Simulation summary

BaAl2Te4 (space group P4/nbm), Al on Te's site | r2SCAN+rVV10 with HSE06 band edges (remark: further charges may be stable) | zero phonon line (hole capture at charge 0) 1.32 eV | relaxation energy (hole capture at charge 0) 0.58 eV | mean phonon energy (hole capture at charge 0) 19 meV | lower bound on the Huang Rhys factor (hole capture at charge 0) 30.8 | classical barrier to nonradiative capture (hole capture at charge 0) 0.24 eV | emission peak if radiative (hole capture at charge 0) 0.74 eV
monoclinic ZrO2 (space group P21/c), Pb on Zr's site | r2SCAN with HSE06 band edges (remark: further charges may be stable) | zero phonon line (hole capture at charge -2) 2.91 eV | relaxation energy (hole capture at charge -2) 0.78 eV | mean phonon energy (hole capture at charge -2) 65 meV | lower bound on the Huang Rhys factor (hole capture at charge -2) 12.1 | classical barrier to nonradiative capture (hole capture at charge -2) 1.44 eV | emission peak if radiative (hole capture at charge -2) 2.12 eV